{"compound": "Sn2Ca", "space_group": "No. 63", "method": "r2SCAN meta-GGA", "net magnetization [Bohr magnetons per atom]": 0.00}